DFT results

Within HISS, a Si dangling bond (backed by one Ge, one O and one Si) with added NH2 near the interface of HfO2/SiO2 on Si0.5Ge0.5(001) strained to Si (0.6 Å into the Si0.5Ge0.5 from interface 1, the upper (001) face of Si0.5Ge0.5 against SiO2) (remark: one site in one model; the site was built around H, so may be tight; a lower structure may be missing; not checked against measurements) is found to have an energy released on binding a free NH2 radical (positive if bound), charge 0 throughout of 3.99 eV, an E_b (positive = bound) vs. free NH2 radical, E_F = E_VBM of Si0.5Ge0.5 of 3.93 eV, a NH2-radical binding energy, positive if bound, Fermi level at the gap center of Si0.5Ge0.5 of 3.99 eV and a NH2 removal energy to a free NH2 radical with E_F at the Si0.5Ge0.5 conduction-band minimum of 3.99 eV.
Within LAK on r2SCAN geometries, an O atom (bonded to 1 In, 1 Ga and 2 Zn; 2.88 Å from the defect) at an O vacancy holding one H (charge -1; as H on metal; the missing O was bonded to 3 In and 1 Zn; nearest metals In at 2.1 Å, In at 2.1 Å, In at 2.4 Å, Zn at 2.4 Å and Zn at 3.0 Å) in glassy InGaZnO4 (remark: such values missed their lab check; a learned potential made the glass; it may ionize in a larger cell; metals trap two of the electrons, and in HSE06 such forms are almost never as stable as charge +1) is found to have a ¹⁷O NMR quadrupolar coupling parameter C_Q of 3.30 MHz.
an isolated Fe adatom on Nb(110) was studied in r2SCAN+rVV10 (remark: functionals disagree on its spin), where its minimum adatom–Nb distance in the ground-state adsorption geometry equals 2.48 Å, its vertical distance above the outermost atom of the clean surface, at the minimum-energy site equals 1.77 Å, its Bader charge at the lowest-energy site equals -0.36 e and its abs(μ_spin) on the adatom (Hirshfeld, lowest site) equals 2.80 μ_B.
The reaction O-TaCl4* + H2O → O-TaCl3(OH)* + HCl (co-reactant's ligand exchange; following O-H* + TaCl5 → O-TaCl4* + HCl; the grafted Ta is bonded to two O of the surface) on hydroxylated m-HfO2(001) slab carrying 7.6 bridging OH groups per square nanometre (1.06 nm² surface cell) was studied in HSE06-D3(BJ)//r2SCAN+rVV10 (remark: r2SCAN+rVV10 missed its lab check on barriers; a higher saddle may lie on the way; other bonds change too; the barrier may be largely the molecule's release from another site; the path ends above the lowest product, and the step's own rise may be far lower), where its overall kinetic barrier (largest E_later − E_earlier over all pairs of states, counting desorption) equals 1.46 eV.
One impact of a neutral 5 eV Cl atom on bare Ru(0001) (incident along the normal, on a line that passes 0.77 Å from Ru at the top and 1.30 Å from Ru 2.0 Å below the top, slab at 0 K, depths below the host's highest atom, negative above it) was studied in r2SCAN molecular dynamics (remark: one trajectory, not a mean), where its depth of the incident particle at 1.3 fs equals -3.32 Å, its depth of the incident particle at 11.3 fs equals -2.69 Å, its depth of the incident particle at 20.7 fs equals -2.06 Å, its depth of the incident particle at 31.6 fs equals -1.46 Å, its depth of the incident particle at 33.6 fs equals -1.41 Å and its depth of the incident particle at 48.2 fs equals -1.55 Å.
An ordered monolayer of the carboxylic acid C8H8O2 (R-COOH → RCOO* + H*, R = benzyl, H* on a surface anion) on bare wurtzite ZnO(10-10) (2.98 molecules per nm², 1 per cell) was studied in rev-vdW-DF2 (remark: this kind of calculation missed its lab check; such tilts were far too large), where its angle between the chain axis and the surface normal equals 62 deg.
The etch step (*C)2(*CH)CH + OH(g) → (*C)2(*CH)C• + H2O(g) (OH• taking H) on diamond(100)-(2×1), with one H on each dimer atom (1.01 nm² cell) was studied in HSE06-D3(BJ)//r2SCAN+rVV10 (remark: this method missed its lab check on barriers; no saddle was found; semilocal DFT tends to lower or remove radicals' barriers; the barrier from the intact adsorbed state is unknown), where its overall barrier height with desorption, max(E_j − E_i) for state j after state i equals 0.31 eV.
an extra Ru atom in amorphous SrTiO3 (charge +2, Fermi level at mid-gap, mean over cells' lowest sites) was studied in r2SCAN+rVV10 on r2SCAN geometries (remark: not checked against measurements; a learned potential made the glass), where its solution energy referenced to bulk Ru equals 1.57 eV and its formation energy with μ_Ru set to the energy of an isolated Ru atom equals -5.10 eV.
The reaction Si-H + HBr → Si-Br + H2 of one molecule with one Si-H bond in amorphous SiCN:H dielectric whose H atomic fraction is 21% (represented by Si46N32C26H28) (at one Si–H bond of length 1.49 Å chosen for a low saddle-point energy, with nearest neighbours 1 H and 3 C for the attacked atom and 1 Si for the leaving atom) was studied in r2SCAN+rVV10 (remark: this method missed its lab check on reaction energies; the glass is a bond-switching model; this glass's gap and easiest reactions may be those of defects), where its ΔE_r (free gas + empty glass → reacted glass + free gaseous byproduct, < 0 if favorable) equals -1.02 eV.
Within HSE06 ΔSCF on r2SCAN geometries, the nearest metal to an H on metal at an O vacancy holding one H (charge +1) in glassy Ga2O3 (remark: not checked against measurements; a learned potential made the glass; some sites include a lasting rearrangement of the glass) is found to have a site-to-site variation (1σ) in the Ga 2p core-level shift across the 24 sites where the atom in question is Ga of 0.23 eV.
Rh_i in diamond cubic Si (#227) (charge +1, spin 1, about Td symmetry, nucleus: Si with 4 Si at 2.35 Å, 5.93 Å from the atom with the most spin, mean of 12 alike) was studied in DD-PBE0 on HSE06 geometries (remark: the isotropic part lacks core polarization), where its isotropic hyperfine interaction with the ²⁹Si nucleus equals -0.95 MHz and its silicon-29 dipolar hyperfine coupling constant (A∥ − A_iso)/2 equals -0.43 MHz.
Within HSE, the Ga_Al centre near the interface of Al2O3-capped Al0.25Ga0.75N(0001) (1.2 Å inside the a-Al2O3 layer, measured from interface 2 with the N-face (000-1) of Al0.25Ga0.75N, site bonded to 1 N atoms and 4 O atoms) (remark: one site in one model) is found to have a net spin magnetic moment in charge state 0 of 0.00 μ_B, a minimum bond length at the Ga atom (Ga–O bond), charge state 0 of 1.910 Å and an IAO atomic charge of Ga for the defect in charge state 0 of 1.08 e.
Within rev-vdW-DF2, CH3CH(CH3)NC(CH3)N adsorbate on Al/Cu-terminated θ-phase CuAl2(101) is found to have a smallest bond length between C of the adsorbate and Al of the surface of 2.38 Å, a smallest bond length between N of the adsorbate and Al of the surface of 1.89 Å, a smallest bond length between N of the adsorbate and Cu of the surface of 2.10 Å, a longest carbon-carbon bond length in the adsorbate of 1.53 Å and a longest carbon-nitrogen bond length in the adsorbate of 1.46 Å.
La on W's site in W2N (I41/amd) was studied in PBEsol on r2SCAN geometries (remark: not checked against measurements; the host's order may not be its lowest), where its defect formation energy of dissolved La, chemical potentials fixed by bulk La and bulk W equals 0.85 eV.
Within r²SCAN, an extra F atom in amorphous Ru70Ta30 (in one cell, at the highest saddle of the easiest endless path, with nearby atoms Ta 2.04, Ta 2.06, Ru 2.24 Å away, without zero-point energy) (remark: not checked against measurements; the glass itself settled at a site, which makes this unsure; a most stable site has a host atom moved to another place, and a lower one may have been missed; for H in metallic glasses such barriers are mostly above the measured ones; a learned potential made the glass) is found to have an activation energy for diffusion of 2.11 eV.
Within HSE06-D3(BJ)//r2SCAN+rVV10, the reaction B(C2H5)2* → BH(C2H5)* + C2H4(g) (β-hydride elimination; the group's β H atom goes to the B atom that bore the alkyl) at the two atoms of one dimer (Ge-B(C2H5)2 and Ge-H) on otherwise H-covered Si(001)-2×1, with its top layer of Ge (2.36 nm² surface cell) (remark: not checked against measurements; no saddle was found) is found to have an E_a of 1.79 eV.
Within r2SCAN+rVV10, one Xe atom on suspended single-layer hexagonal BN containing a one-ring (six-atom) vacancy with 6 edge atoms each passivated by a single H (permeation TS) is found to have a rim widening, average in-plane displacement of the nearest H atoms away from the permeant of 0.16 Å.
A C atom (in C2H5S; bonded to 3 H and C) of reacted EtSH (split into C2H5S (on Si) and H (on C)) on clean 4H-SiC (11-20) (surface coverage 0.93 nm⁻²) was studied in PBEsol ΔSCF on r2SCAN+rVV10 geometries (remark: not checked against measurements; other products may be lower), where its C 1s core-electron binding energy shift (ΔCEBE) from C bonded to 3 H and C in an isolated EtSH molecule equals -1.07 eV.
Pd_Ba in tetragonal BaTiO3 (#99) was studied in r2SCAN with HSE06 band edges (remark: the perfect host is probably unstable at 0 K), where its zero-phonon line for electron capture in charge state +1 equals 2.20 eV, its Franck-Condon shift d_FC for capture of an electron by a center of charge +1 equals 0.94 eV, its mean phonon energy of the q → q − 1 electron-capture transition with q = +1 equals 61 meV, its lower bound on the HR factor for electron capture at charge +1 equals 15.5, its classical barrier for nonradiative electron capture in the +1 charge state equals 0.42 eV and its PL band width W(300 K) for electron capture by the +1 state equals 0.62 eV.
Within r2SCAN on HSE06 geometries, Sc on Hf's site next to Ti on Hf's site in HfZrO4 (Pc) (polar orthorhombic phase, Hf and Zr in alternate (001) planes, charge 0, spin 1/2, about C1 symmetry, nucleus: O with 1 Hf at 2.02 Å, 1 Zr at 2.13 Å and 1 Sc at 2.16 Å, 2.71 Å from the atom with the most spin) (remark: a lower, rearranged state exists; in a test radical the isotropic part was over 25% off the all-electron value) is found to have an a_iso(¹⁷O) of -9.45 MHz and an axial component of the ¹⁷O hyperfine tensor, (A∥ − A_iso)/2 of -8.88 MHz.
the dissociation of adsorbed HCOOH into adsorbed CHOH and O on N(CH3)2-precovered Mo(110) (4.5 N(CH3)2 per nm²) (1.12 nm² surface supercell) was studied in rev-vdW-DF2 (remark: this method missed its lab check on clean surfaces' barriers; the layer rearranges into a higher form than its reference, and a lower one may exist; any barrier to entering the layer is left out), where its E_TS − E(gas-phase reactant) equals -0.65 eV.
Within r²SCAN, an O atom (bonded to 1 In, 1 Ga and 1 Zn; 2.50 Å from the defect) at interstitial H (charge +1; as a hydroxyl; nearest metals Zn at 2.5 Å, Zn at 2.5 Å, Zn at 2.6 Å, Ga at 3.1 Å and In at 3.6 Å) in a-In–Ga–Zn–O with cation ratio In:Ga:Zn = 1:3:6 (remark: not checked against measurements; a learned potential made the glass; includes a lasting rearrangement of the glass; without the cell's charged background, about 0.2 eV higher per unit of positive charge; with the core hole its sign may differ) is found to have an initial-state contribution to the O 1s binding energy shift from the average over O atoms in the defect-free film of -0.28 eV and an initial-state O 1s core-level binding energy shift relative to the same atom in the defect-free structure of 0.08 eV.
Within BEEF-vdW on rev-vdW-DF2 geometries, an ordered monolayer of the thiol C11H25NS (R-SH → RS* + H*, R = 11-aminoundecyl, H* on a surface anion) on bare rutile SnO2(110) (4.66 molecules per nm², 2 per cell) (remark: this kind of calculation missed its lab check; sensitive to the slab's thickness; such changes were mostly too negative; may be far off, as the layer closes the slab's gap) is found to have a ΔWF upon coating (vacuum-level offset, band bending not included) of -2.61 eV.
Within r2SCAN-D4//ωB97X-D3(BJ), the gas-phase dissociative ionization e⁻ + Hf(CF3)(NMe2)3 → Hf(NMe2)3⁺ + CF3 + 2 e⁻ (remark: not checked against measurements) is found to have an E_th (thermochemical, 0 K) of 8.78 eV.
Within GGA-PBEsol, Sb_5 cluster adsorbed on Ag(111) (minimum-energy configuration found, non-reacted with the surface) (remark: the same calculation in r2SCAN+rVV10 missed its lab check) is found to have an average adatom–adatom binding energy per atom of the cluster, isolated-adatom reference (positive = attractive) of 0.44 eV, an energy cost of splitting off one atom as an isolated adatom of 0.39 eV, an average energy per atom needed to remove all atoms of the cluster from the surface to vacuum as free atoms of 3.43 eV and an E_frag (3 + 2 atoms, fragments adsorbed) of 0.38 eV.
P_Si in zircon (ZrSiO4) (charge 0, spin 1/2, about Cs symmetry, nucleus: Si with 4 O at 1.61 to 1.63 Å, 3.67 Å from the atom with the most spin, mean of 2 alike) was studied in HSE (remark: this charge is never the stable one), where its Voronoi spin population of the atom equals 0.005 electrons, its p-orbital spin population in the atom's PAW sphere equals 0.002 electrons and its d-orbital spin population in the atom's PAW sphere equals 0.002 electrons.
a near-interface Ga dangling bond with three As back-bonds at HfO2/GaAs(110) (1.0 Å into the GaAs from interface 2, the lower (110) face of GaAs against HfO2, total charge 0, reaction: Ga• + HF → Ga-F + H) was studied in RPBE (remark: one path at one site in one model; not checked against measurements), where its reaction energy for infinitely separated reactants and products equals 1.02 eV.
the reaction MoH(Cp)* → MoH* + (Cp)* on Si-terminated Mo5Si3(110) was studied in harmonic transition-state theory on r2SCAN+rVV10//rev-vdW-DF2 (remark: the same calculation in rev-vdW-DF2 missed its lab check on barriers; the saddle has no imaginary mode on a rigid slab), where its log10 of the rate constant of the forward reaction in s⁻¹ at 200 °C equals -17.2, its log10 of the rate constant of the forward reaction in s⁻¹ at 300 °C equals -11.9, its log10 of the rate constant of the forward reaction in s⁻¹ at 400 °C equals -8.2 and its log10(k_rev/s⁻¹) at 300 °C, per site at unit coverages equals 10.4.
a ferroelectric Pca2_1 HfO2(001) film sandwiched between Ti-terminated TiN(111) electrodes under short-circuit conditions (8 cation planes thick, rock-salt TiN strained to fit the film, abrupt single-domain model, polarization counted from cubic fluorite, with 1/2 F added for each outermost cation at its top interface, polarized away from the top interface) was studied in r2SCAN+rVV10 (remark: the same calculation in HSE06 missed its lab check), where its Φ_n (P pointing away from the interface) equals 1.31 eV, its φ_Bn at the interface where P points from the film into the electrode equals 1.26 eV, its p-type Schottky barrier with polarisation pointing away from the interface equals 3.66 eV and its hole SBH at the interface on the head side of the polarization vector equals 3.71 eV.
Within HSE06 on r2SCAN geometries, an In atom (bonded to 6 O; 3.90 Å from the defect) at an O vacancy holding two H (charge 0; as two H on metals; the missing O was bonded to 1 In, 2 Ga and 1 Zn; nearest metals Ga at 1.7 Å, Zn at 1.8 Å, In at 2.2 Å, Ga at 3.1 Å and In at 3.7 Å) in a-In–Ga–Zn–O with cation ratio In:Ga:Zn = 2:1:1 (remark: such values missed their lab check, which had only other elements; a learned potential made the glass) is found to have a ¹¹⁵In NQCC (C_Q) of -114 MHz.
the gas-phase oxidative addition CoH(PF3)3 + SiH4 → CoH2(SiH3)(PF3)3 was studied in ωB97X-D3(BJ), where its Co Hirshfeld charge (first reactant) equals -0.18 e, its r(Si-H) for the reacting bond of reactant 2 equals 1.48 Å, its MBO(Si–H) for the reacting bond in the second reactant equals 0.96 and its net atomic charge of Si in the second reactant from Hirshfeld analysis equals 0.29 e.
Within RPBE//rev-vdW-DF2, Al/Ru-terminated RuAl(110) with adsorbed CH3C (remark: the same calculation in rev-vdW-DF2 missed its lab check) is found to have a ΔE_f [CH4(g)/H2(g) reference] of 1.61 eV.